DFT results

TiMnIrZn, (110) film, about 8 Å thick, with Ta for the outermost Ti by PBEsol -> total magnetic moment per atom 0.54 μB/atom
FeCo4Pd3Pt2 [Pmmm] by r²SCAN -> total magnetic moment per atom 1.31 μB/atom
orthorhombic vanadium diselenide (VSe2) [Cmce, no. 64], two-dimensional (2D) nanosheet, 1L by r²SCAN+D3(BJ) -> total magnetic moment per atom 0.33 μB/atom
tetragonal Mn-Cu-Ni compound MnCu2Ni [P4/mmm, no. 123] by PBEsol -> total magnetic moment per atom 1.15 μB/atom
lutetium iron germanide (LuFe4Ge2), film, in (100) orientation,, roughly 10 Å in thickness, outermost Ge sites occupied by Pb by r²SCAN -> total magnetic moment per atom 1.24 μB/atom
CoNi3Al3 [Imm2] by PBEsol -> total magnetic moment per atom 0.13 μB/atom
tetragonal UGeO4 [I4_1/a, no. 88] by LDA (VWN) -> total magnetic moment per atom 0.33 μB/atom
rock salt plutonium monobismuthide by HSE06 (remark: not the ground state) -> total magnetic moment per atom 2.57 μB/atom
rhombohedral magnesium manganese indium sulfide (MgMnIn4S8) [R3m, no. 160] by r²SCAN -> total magnetic moment per atom 0.36 μB/atom
monoclinic niobium rhenium selenide (Nb3ReSe8) [Cm, no. 8], two-dimensional (2D) nanosheet, 1L by mBEEF -> total magnetic moment per atom 0.00 μB/atom
Mg2TiAu3 [P4/mmm], (101) surface, 6.0 Å film by LDA -> total magnetic moment per atom 0.15 μB/atom
trigonal Ti-Co-Cu compound Ti3Co2Cu(10-10) slab [P-3m1, no. 164], film thickness 3.6 Å by r²SCAN (remark: doubtful) -> total magnetic moment per atom 0.20 μB/atom
Fe4ZnGa [C2/m] by HSE06 -> total magnetic moment per atom 1.72 μB/atom
Mg6MnGa2 [P-62m], (10-10) surface, 20.8 Å film by r²SCAN (remark: not the ground state) -> total magnetic moment per atom 0.43 μB/atom
Ag2PbMnCl6 [R-3] by r²SCAN+rVV10 -> total magnetic moment per atom 0.50 μB/atom
terbium diboride (TbB2), film, in (11-20) orientation,, roughly 8 Å in thickness, outermost Tb sites occupied by Lu by PBEsol -> total magnetic moment per atom 1.24 μB/atom
rhombohedral Co-Pt-Pd compound Co3PtPd(11-20) slab [R3m, no. 160], film thickness 7.9 Å by LDA -> total magnetic moment per atom 1.22 μB/atom
rhombohedral barium osmium fluoride (BaOsF6) [R-3m, no. 166], (11-20) slab, film thickness 7.5 Å by r²SCAN -> total magnetic moment per atom 0.25 μB/atom
monoclinic francium vanadium telluride (FrVTe2) [C2/c, no. 15], (100) slab, film thickness 11.3 Å by PBEsol -> total magnetic moment per atom 0.37 μB/atom
monoclinic Ir-Pt-Ni compound Ir2Pt2Ni3 [C2/m, no. 12] by HSE06 -> total magnetic moment per atom 0.67 μB/atom
cubic Ti-Ru compound Ti3Ru(110) slab [Fm-3m, no. 225], film thickness 4.4 Å by HSE06 -> total magnetic moment per atom 0.93 μB/atom
tetragonal strontium cobalt tungstate (Sr2CoWO6) [I4/m, no. 87] by PBEsol (remark: not the ground state) -> total magnetic moment per atom 0.30 μB/atom
orthorhombic titanium vanadium oxide (TiVO4) [C222_1, no. 20], (110) slab, film thickness 4.6 Å by PBEsol -> total magnetic moment per atom 0.17 μB/atom
rhombohedral Co-Ni-Cu compound Co2NiCu [R3m, no. 160] by HSE06 -> total magnetic moment per atom 1.15 μB/atom